formula; symmetry; case; functional; remark; result
orthorhombic Cd3STe2; Imm2; -2% (001) biaxial strain; DFT-PBEsol; -; "E(ε) − E(0) 3.646 meV/atom; mean in-plane stress (negative in compression) -0.924 GPa"
TaMnIr2; Pmmm; +0.75% biaxial strain in the (001) plane; PET-OMat-S (machine-learned potential); not the ground state; "E(ε) − E(0) 1.952 meV/atom; mean in-plane stress (negative in compression) 2.801 GPa"
monoclinic ZrS3 (zirconium trisulfide); P21/m; +6.75% shear deformation between [001] and [010]; PET-MAD-S 1.6+D3(BJ) (machine-learned potential); -; "E(ε) − E(0) 6.053 meV/atom; shear stress component 1.318 GPa"
cubic V3W5; Im-3m; [111] axis strained uniaxially by +1.2%; DFT (r2SCAN); doubtful; E(ε) − E(0) 1.478 meV/atom
D019 trititanium aluminide; -; (11-20)-plane biaxial strain: +1%, cell clamped out of plane; hybrid DFT (HSE06); -; "E(ε) − E(0) 3.108 meV/atom; mean in-plane stress (negative in compression) 2.743 GPa"
orthorhombic AlGaS2Te; Pmm2; +1.5% shear deformation between [100] and [001]; DFT-PBEsol; -; "E(ε) − E(0) 0.370 meV/atom; shear stress component 0.317 GPa"
hexagonal AgAlO2 (silver aluminate); P63/mmc; +1.2% (11-20) biaxial strain; DFT (LDA); -; "E(ε) − E(0) 4.305 meV/atom; mean in-plane stress (negative in compression) 5.264 GPa"
monoclinic BaZrPbO5; C2/c; +1% (100) biaxial strain; MACE-MPA-0 (machine-learned potential); -; "E(ε) − E(0) 1.884 meV/atom; mean in-plane stress (negative in compression) 1.708 GPa"
Ge2SnTe4; C2/m; -2.4% biaxial strain in the (001) plane, other dimensions held; PET-MAD-S 1.6 (machine-learned potential); -; "E(ε) − E(0) 8.620 meV/atom; mean in-plane stress (negative in compression) -2.002 GPa"
tetragonal ZrVCu2Ga4; P4mm; [100] axis strained uniaxially by -3%; PET-OMat-S (machine-learned potential); -; "E(ε) − E(0) 3.698 meV/atom; applied uniaxial stress (σ > 0 for tension) -2.442 GPa"
rhombohedral Ba3NiO4; R-3c; [0001] axis strained uniaxially by +1%; rigid-ion Morse (force field); -; "E(ε) − E(0) 0.473 meV/atom; applied uniaxial stress (σ > 0 for tension) 0.796 GPa"
monoclinic W2Mo2NbCrC6; Cm; (001)-plane biaxial strain: -3.6%, cell clamped out of plane; DFT (r2SCAN); doubtful; E(ε) − E(0) 80.99 meV/atom